First-principles data

[harmonic transition-state theory on RPBE//rev-vdW-DF2] HCl(ads) → Cl(ads) + H(ads) on Rh(211) with 5.6 Cl atoms per nm² preadsorbed, supercell area of 1.07 nm²: log10(k_rev/s⁻¹) at 300 °C, per site at unit coverages = 9.2
[harmonic transition-state theory on r2SCAN+rVV10//rev-vdW-DF2] H2* dissociation to 2 H* on acac/Mo(321) at 2.4 acac/nm², 1.67 nm² cell, acac: acetylacetonate (remark: the same calculation in rev-vdW-DF2 missed its lab check on clean surfaces' barriers): log10(k_rev/s⁻¹) at 300 °C, per site at unit coverages = 2.0, base-10 logarithm of the reaction probability per incident gas molecule at 300 °C, if not blocked by the layer = 0.0
[harmonic transition-state theory on rev-vdW-DF2] SiH3CH3* → SiH2CH3* + H* on the Ni/Si-terminated NiSi(010) surface (lattice parameters b < a < c) (remark: this method missed its lab check on barriers; a bond is so stretched that an adsorbate may be little more than its pieces; the barrier may be too low, as DFT didn't follow the whole path): log10(k_rev/s⁻¹) at 300 °C, per site at unit coverages = 5.9
[harmonic transition-state theory on optB88-vdW//rev-vdW-DF2] surface reaction CH3CH2I_ads → C2H5_ads + I_ads on Ru(0001) with 9.8 × 10¹⁴ cm⁻² of preadsorbed O, supercell area of 1.02 nm² (remark: the same calculation in rev-vdW-DF2 missed its lab check on clean surfaces' barriers; the layer rearranges into a higher form than its reference, and a lower one may exist; a structure isn't fully relaxed): log10(k_rev/s⁻¹) at 300 °C, per site at unit coverages = 4.6
[harmonic transition-state theory on rev-vdW-DF2] Si2H6* → 2 SiH3* over Si-terminated Mo3Si(110) bearing 3.7 N(CH3)2 per nm², supercell area of 1.35 nm² (remark: this method missed its lab check on clean surfaces' barriers; the layer rearranges into a higher form than its reference, and a lower one may exist; the search may have missed a lower arrangement of the layer): log10(k_rev/s⁻¹) at 300 °C, per site at unit coverages = 11.5, base-10 logarithm of the reaction probability per incident gas molecule at 300 °C, if not blocked by the layer = 0.0